NaNbS2 (space group P63/mmc), -3% biaxial strain in the (10-10) plane by PET-OMAD-S (machine-learned potential) → strain energy per atom 16.02 meV/atom, average in-plane stress (σxx + σyy)/2 (tensile > 0) -5.110 GPa
Cs2NaScI6 (space group Fm-3m) by PBEsol → atomic volume 41.6 Å³/atom
Co3NiCu2 (space group Cm), +2% uniaxial strain along [010] by RPBE → magnetic moment per atom 0.94 μB per atom
HfZrGe2O8 (space group I-4) by PBEsol (remark: doubtful) → directional harmonic mean hole mass ⟨1/mh*⟩⁻¹ 1.394 m₀
ordered WS1.5Se0.5 (space group Cm), at 4 GPa by PBE+D3(BJ) → lattice parameter along the a axis 11.94 Å, lattice parameter b 3.158 Å, cell parameter along the c axis 5.465 Å, D_calc 8.852 g/cc, nearest-neighbor distance averaged over all atoms 2.415 Å, minimum first-shell distance around W 2.393 Å
Cd2FeClBr5 (space group P3m1), -2.25% biaxial strain in the (0001) plane, other dimensions held by rVV10 → nearest-neighbor distance averaged over all atoms 2.715 Å, minimum first-shell distance around Cl 2.668 Å, longest Cl bond length in the first coordination shell 2.668 Å
K2PdC2 (space group P-3m1) by PBEsol+SOC (remark: doubtful) → directional harmonic mean hole mass ⟨1/mh*⟩⁻¹ 0.737 m₀
La2ScAlO6 (space group P4/mmm), at 4 GPa by PBE → lattice parameter along the a axis 5.501 Å, cell parameter along the c axis 3.959 Å, D_calc 6.178 g/cc, nearest-neighbor distance averaged over all atoms 2.072 Å, average of the 6 shortest interatomic distances from the Sc site 2.016 Å
Mo3Ni2Si10 (space group I4/mmm) by PET-OMat-S (machine-learned potential) → GH 96.77 GPa, Young's modulus (Voigt–Reuss–Hill average) 242.2 GPa, c11 253.1 GPa, c12 117.4 GPa, c13 102.9 GPa, c33 310.0 GPa
ordered Ga0.5Al0.5P (space group P3m1), +0.8% uniaxial strain along [0001] by r²SCAN (remark: without LO-TO splitting) → highest Γ-point phonon frequency 439 cm⁻¹
GaAl (space group R-3m), -3% biaxial strain in the (0001) plane by PBE+D4 → average DOS within approximately ±0.2 eV of the Fermi level 0.388 states/eV per atom
ordered MgTe0.75Se0.25 (space group P-43m) by LDA → atomic volume 30.6 Å³/atom
Sr2MnCoO6 (space group P4/mmm), -2% uniaxial strain along [110] by SevenNet-l3i5 (machine-learned potential) → atomic volume 12.0 Å³/atom
Mn3Fe4AgO12 (space group C2/m) by r²SCAN → largest atomic spin magnetic moment 3.850 μ_B
FeAl3B6O15 (space group R3) by PBE+U → formation energy from the elements -2.90 eV per atom
ZrNiSi4 (space group R-3m) by MACE-MPA-0 (machine-learned potential) → lowest zone-centre optic mode frequency (negative when imaginary) 103.6 cm⁻¹
ordered W0.5Mo0.5S2 (space group P-6m2), -2.4% biaxial strain in the (0001) plane by vdW-DF → me* 0.67 m₀
SnGe2Te3 (space group I4/mmm) by PBEsol → D_calc 6.485 g/cc, nearest-neighbor distance averaged over all atoms 2.942 Å, lattice parameter along the a axis 4.277 Å, cell parameter along the c axis 18.11 Å, average of the 6 shortest interatomic distances from the Te site 3.022 Å
AlB2-type tantalum diboride, +0.75% biaxial strain in the (0001) plane by PBEsol → lowest zone-centre optic mode frequency (negative when imaginary) 403.9 cm⁻¹
Mg5Zn2O7 (space group C2/m) by SevenNet-0 (machine-learned potential) → formation energy from the elements -2.34 eV per atom
Ir2Au2Ga3Al3 (space group Pm) by LDA → average DOS within approximately ±0.2 eV of the Fermi level 0.212 states/eV per atom
ZrC (zirconium carbide) (space group P63/mmc), at 15 GPa by r²SCAN → relative change in volume ΔV/V0 -5.712 %
ordered Sn0.5Ge0.5N (space group R3m) by PBE → directional harmonic mean hole mass ⟨1/mh*⟩⁻¹ 1.022 m₀, c11 204.9 GPa, c12 58.96 GPa, c13 0.68 GPa, c33 5.63 GPa
Mo4S3Se3Te2 (space group P3m1) by optB88-vdW (remark: doubtful: it includes the strain energy of another functional's geometry) → formation energy from the elements -0.60 eV per atom